Computed values

compound & space group & system & theory & remark & result \\
\hline
intermetallic Nb$_{6}$PtSn & Pm$\bar{3}$, #200 & - & r2SCAN meta-GGA & - & average QTAIM atomic volume of Nb 16.3 Å^3; average QTAIM atomic volume of Pt 23.4 Å^3; average QTAIM atomic volume of Sn 21.9 Å^3 \\
Cu$_{2}$AsS$_{4}$ & I$\bar{4}$2m, #121 & - & r2SCAN meta-GGA & - & copper electric field gradient (V$_{zz}$) -0.26 ×10²¹ V/m²; Cu quadrupolar asymmetry parameter η$_{Q}$ 0.00; absolute value of the nuclear quadrupole coupling constant of copper 1.36 MHz; highest zero-field quadrupole resonance frequency of the Cu nuclei 0.680 MHz; arsenic electric field gradient (V$_{zz}$) -0.75 ×10²¹ V/m²; As quadrupolar asymmetry parameter η$_{Q}$ 0.00 \\
Ta4PtC2 & Cmcm & - & r2SCAN meta-GGA & - & enthalpy of formation -0.68 eV atom⁻¹ \\
Sr2Pd6SiSb & C2/m & - & r2SCAN meta-GGA & - & 400–700 nm absorption cross section per volume of a sphere in water in the small-particle limit 20 μm²/μm³; 700–1350 nm absorption cross section per volume of a sphere in water in the small-particle limit 7.8 μm²/μm³ \\
lanthanum iridium silicide La$_{2}$IrSi$_{2}$ & C2/m, #12 & - & r2SCAN meta-GGA & - & Si 3p orbital occupancy per atom 2.9; band center ε_3p − E$_{F}$ of occupied Si states -2.65 eV \\
Li2SrSiTe4 & I-42m & - & r2SCAN+rVV10 & - & Si 3p orbital occupancy per atom 2.5; Te 5s orbital occupancy per atom 1.8; tellurium 5s band centre (filled states only, valence band top at zero) -10.78 eV; Te 5p orbital occupancy per atom 4.8; tellurium 5p band centre (filled states only, valence band top at zero) -2.17 eV \\
lanthanum iridium indium antimonide La$_{2}$Ir$_{4}$InSb$_{3}$ & P$\bar{4}$m2, #115 & - & r2SCAN meta-GGA & metallic, and in good metals electrons carry most of the heat & B/G 3.61; longitudinal sound velocity 4.07 km/s; transverse acoustic velocity 1.83 km/s; average speed of sound 2.06 km/s; Debye temperature (Θ$_{D}$) 220 K; κ$_{min}$ 0.55 W/m·K \\
strontium calcium copper germanide SrCa$_{2}$Cu$_{2}$Ge$_{2}$ & R$\bar{3}$m, #166 & - & r2SCAN meta-GGA & - & enthalpy of formation -0.47 eV atom⁻¹ \\
Ba6AsP2S & P21/c & - & r2SCAN+rVV10 & - & arsenic electric field gradient (V$_{zz}$) 5.52 ×10²¹ V/m²; As quadrupolar asymmetry parameter η$_{Q}$ 0.62; absolute value of the nuclear quadrupole coupling constant of arsenic 41.5 MHz; highest zero-field quadrupole resonance frequency of the As nuclei 22.0 MHz; phosphorus electric field gradient (V$_{zz}$) 1.93 ×10²¹ V/m²; P quadrupolar asymmetry parameter η$_{Q}$ 0.88 \\
Ba$_{4}$O$_{3}$F$_{2}$ & C2/m, #12 & - & r2SCAN meta-GGA & - & second-order elastic constant C$_{44}$ 13.7 GPa; second-order elastic constant C$_{55}$ 15.6 GPa; second-order elastic constant C$_{66}$ 21.9 GPa; second-order elastic constant C$_{15}$ -4.4 GPa; second-order elastic constant C$_{25}$ -4.1 GPa; second-order elastic constant C$_{35}$ -3.9 GPa \\
intermetallic LaMg$_{2}$PtIn & I4mm, #107 & - & r2SCAN meta-GGA & - & La 5d orbital occupancy per atom 2.1; band center ε_5d − E$_{F}$ of occupied La states -2.34 eV; La 4f orbital occupancy per atom 0.2; band center ε_4f − E$_{F}$ of occupied La states -1.77 eV; Pt 5d orbital occupancy per atom 9.2; band center ε_5d − E$_{F}$ of occupied Pt states -3.37 eV \\
rubidium strontium manganese bromide RbSrMnBr$_{5}$ & C2/c, #15 & - & r2SCAN+U+rVV10 & - & opposite-spin valence band edge below the VBM 0.36 eV; CBM offset between the two spin channels 0.33 eV \\
Tl$_{5}$Hg$_{2}$I$_{4}$Br$_{5}$ & I4/mcm, #140 & - & r2SCAN+SOC & - & hole-band spin splitting 0.00 meV; valence-band linear Rashba/Dresselhaus spin-splitting coefficient 0.00 eV Å; spin-orbit-induced spin splitting in the conduction band 0.00 meV; conduction-band spin-splitting constant α 0.00 eV Å \\
BaPuO$_{4}$(OH)·H$_{2}$O & P$\bar{1}$, #2 & - & r2SCAN shifted to the HSE06 gap & - & refractive index n at 57° from [010] (λ = 589 nm) 1.81; refractive index n at 37° from [010] (λ = 589 nm) 1.99; n(589 nm) at 18° from the a axis 2.07 \\
Sr$_{3}$Ca$_{2}$(PO$_{4}$)$_{3}$F & P1, #1 & - & r2SCAN meta-GGA & - & average QTAIM atomic volume of Sr 16.3 Å^3; average QTAIM atomic volume of Ca 12.2 Å^3; average QTAIM atomic volume of P 2.8 Å^3; average QTAIM atomic volume of O 15.3 Å^3; average QTAIM atomic volume of F 17.5 Å^3 \\
magnesium manganese chloride MgMnCl$_{4}$ & R$\bar{3}$m, #166 & - & r2SCAN+U+rVV10 & - & electron effective mass 1.80 m_e \\
Li$_{8}$CoO$_{5}$F & P1, #1 & - & r2SCAN+U & - & Curie transition temperature 17 K; T$_{MFA}$ 25 K; paramagnetic Curie temperature θ$_{p}$ -5.9 K; magnon bandwidth W 4.6 meV \\
intermetallic Cr$_{5}$RuRh$_{6}$ & Immm, #71 & Ru-99 Moessbauer spectrometry & r2SCAN meta-GGA & - & chemical isomer shift of Ru relative to ruthenium metal 0.00 mm/s; quadrupolar coupling constant at the Ru nucleus -0.15 mm/s; ruthenium electric field gradient (V$_{zz}$) -1.91 ×10²¹ V/m²; Ru quadrupolar asymmetry parameter η$_{Q}$ 0.11 \\
Hf2MnIr & P4/mmm & - & r2SCAN meta-GGA & - & 400–700 nm absorption cross section per volume of a sphere in water in the small-particle limit 9.2 μm²/μm³; 700–1350 nm absorption cross section per volume of a sphere in water in the small-particle limit 4.8 μm²/μm³ \\
intermetallic Na$_{5}$GaSn$_{2}$ & P2$_{1}$/m, #11 & - & r2SCAN meta-GGA & - & ΔE$_{hull}$ 18 meV atom⁻¹; cohesive energy (E$_{coh}$) 2.07 eV atom⁻¹; theoretical density 2.89 g/cm³; SOC-corrected formation energy -0.232 eV atom⁻¹ \\
cesium potassium copper bromide CsKCuBr$_{4}$ & P2$_{1}$/m, #11 & - & r2SCAN+rVV10 shifted to the HSE06 gap & - & computed absorption edge offset above E$_{g}$ 0.08 eV; lowest photon energy with direct absorption coefficient α$_{dir}$ ≥ 10 μm⁻¹ 1.68 eV; 589 nm absorption coefficient due to k-conserving transitions 1.4 per μm; ideal PCE at 0.5 μm absorber thickness (direct transitions only) 26.9 % \\
C$_{18}$H$_{10}$Cl$_{8}$CuF$_{4}$N$_{2}$S$_{2}$ & P$\bar{1}$, #2 & - & HSE06 hybrid DFT & - & computed direct gap E$_{g}$^dir 3.50 eV \\
Fr$_{2}$HgCl$_{2}$F$_{2}$ & I4/mmm, #139 & - & r2SCAN+rVV10 & - & electron effective mass in the ab plane 0.71 m_e; conduction-band effective mass along c 0.34 m_e \\
Li$_{3}$Pr$_{2}$(BO$_{3}$)$_{3}$ & P2$_{1}$/c, #14 & - & r2SCAN shifted to the HSE06 gap & 4f levels left out & lowest photon energy with direct absorption coefficient α$_{dir}$ ≥ 1 μm⁻¹ 6.64 eV; computed absorption edge offset above E$_{g}$ 0.22 eV; lowest photon energy with direct absorption coefficient α$_{dir}$ ≥ 10 μm⁻¹ 7.47 eV; 589 nm absorption coefficient due to k-conserving transitions 0.00 per μm; ideal PCE at 0.5 μm absorber thickness (direct transitions only) 0.0 % \\
intermetallic Zr$_{2}$Ni$_{9}$Al & P4/mmm, #123 & - & r2SCAN meta-GGA & - & absolute value of the nuclear quadrupole coupling constant of aluminum 0.929 MHz; highest zero-field quadrupole resonance frequency of the Al nuclei 0.279 MHz \\
intermetallic Dy$_{3}$Cu$_{4}$Sn$_{4}$ & Immm, #71 & - & r2SCAN meta-GGA & - & λ$_{dip}$ (reflectance) 610 nm; reflectance at the dip minimum 45 % \\
magnesium palladium antimonide MgPd$_{2}$Sb & Fm$\bar{3}$m, #225 & - & r2SCAN meta-GGA & - & 400–700 nm absorption cross section per volume of a sphere in water in the small-particle limit 15 μm²/μm³; 700–1350 nm absorption cross section per volume of a sphere in water in the small-particle limit 11 μm²/μm³ \\
intermetallic BaIrAl$_{4}$ & Pmma, #51 & - & r2SCAN meta-GGA & - & second-order elastic constant C$_{11}$ 124 GPa; second-order elastic constant C$_{12}$ 51.7 GPa; second-order elastic constant C$_{13}$ 27.9 GPa; second-order elastic constant C$_{22}$ 141 GPa; second-order elastic constant C$_{23}$ 35.5 GPa; second-order elastic constant C$_{33}$ 79.6 GPa \\
LaClF2 & Cmcm & - & r2SCAN meta-GGA & - & La 5d orbital occupancy per atom 1.0; lanthanum 5d band centre (filled states only, valence band top at zero) -3.17 eV; La 4f orbital occupancy per atom 0.2; lanthanum 4f band centre (filled states only, valence band top at zero) -2.59 eV; Cl 3p orbital occupancy per atom 5.4; chlorine 3p band centre (filled states only, valence band top at zero) -0.96 eV \\
Ti2VCuN & P4/mmm & - & r2SCAN meta-GGA & - & density of states at the Fermi level 0.52 per eV per atom \\
lanthanum titanium boride LaTiB$_{4}$ & P6/mmm, #191 & - & r2SCAN meta-GGA & - & density of states at the Fermi level 0.31 per eV per atom \\
Pb2B5O9I & Pnn2 & - & r2SCAN meta-GGA & - & electron effective mass along b 0.88 m_e; electron effective mass m$_{e}$* along the a direction 2.9 m_e; conduction-band effective mass along c 12 m_e \\